Simulation summary

- monoclinic AlCaLiO4Sr (P21): r2SCAN+rVV10 K_0 98 GPa
- monoclinic O16RbSc3Ta2W2 (100) (P2/c): HSE06, as a correction to r2SCAN ionization energy of the lowest-energy surface (HSE06) 4.09 eV, HSE06 electron affinity -0.88 eV
- monoclinic F16Ge2HfMoO2Te3 (C2): r2SCAN+rVV10, harmonic lowest zone-centre optical mode frequency calculated with r2SCAN (negative if imaginary) 15 cm-1, r2SCAN maximum zone-center phonon frequency without the nonanalytic correction 1013 cm-1, DFT (r2SCAN) frequency of the lowest-lying period-doubling lattice mode (imaginary taken as negative) 12 cm-1, r2SCAN most negative phonon frequency (0 if no imaginary modes) 0 cm-1, phonon cutoff frequency from r2SCAN 1019 cm-1, first moment of the normalized r2SCAN phonon density of states 294 cm-1
- orthorhombic Cr2O5Ti (Cmcm): r2SCAN+U magnetic moment 0.75 Bohr magnetons per atom
- orthorhombic AlPtY (Pnma): r2SCAN meta-GGA theoretical energy band gap 0.00 eV
- hexagonal As2RhY2 (P63/mmc): r2SCAN meta-GGA E_f -1.40 eV per atom
- orthorhombic GaTa (Cmcm): r2SCAN meta-GGA theoretical energy band gap 0.00 eV
- cubic Be4CuIr3 (Im-3m), interstitial H: r2SCAN meta-GGA change in total magnetic moment of the cell on adding one H atom 0.00 Bohr magnetons